DFT results

## H$_4$SnNCl$_3$ in #146, at a pressure of 4.5 GPa
HSE06+D3 results
volume: 16.4 Å³/atom

## AlIn3P4 in P-43m, -1% uniaxial strain along [111]
PET-MAD-S 1.6 (machine-learned potential) results
volume: 24.2 Å³/atom